the reaction AlH3(N(CH3)3)* → AlH2(N(CH3)3)* + H* on Al-terminated γ-TiAl(110) precovered with 8.8 Cl per nm², 1.37 nm² cell | rev-vdW-DF2 (remark: this method missed its lab check on clean surfaces' barriers; the layer has a lower arrangement that the search missed; the surface itself rearranges; counts from the reactant's rearranged layer; the search may have missed a lower arrangement of the layer; may include a further rebuilding of the surface; the layer is metastable; no saddle, as the path falls straight to the products) | E_max of the proposed path vs. gas-phase reactant -1.74 eV